Within PET-MAD-S 1.6 (machine-learned potential), Ga2 Mg1 N4 Si1 (space group Pmm2) is found to have a volume per atom of 11.1 Å³/atom.

Within r2SCAN meta-GGA, Co1 Ru3 (space group C2/m) is found to have a ΔEf of 0.24 eV atom⁻¹.

strontium hafnate (SrHfO3) (space group Cmcm) (-1.5% biaxial strain in the (001) plane) was studied in r2SCAN-L, where its volume per atom equals 13.1 Å³/atom.

MoPtZn (space group P4mm) was studied in HISS+SOC, where its volume per atom equals 14.6 Å³/atom.

Cr1 Nb4 V1 (space group Amm2) was studied in PET-OMat-S (machine-learned potential), where its K0 equals 176 GPa.

As2 Ga3 P1 (space group P3m1) (+0.5% uniaxial strain along [0001]) was studied in r2SCAN meta-GGA, where its volume per atom equals 22.0 Å³/atom.

In experiments on unstrained MgTe (β, wurtzite, P63mc), the band gap is 3.49 eV (direct). Within HSE12s, wurtzite magnesium telluride (space group P63mc) (-0.75% biaxial strain in the (0001) plane) is found to have a calculated band gap of 3.36 eV.

Within HSE06 hybrid DFT, Br1 Cl1 H2 O2 Sn1 Sr1 (space group Cm) is found to have a calculated band gap of 3.68 eV.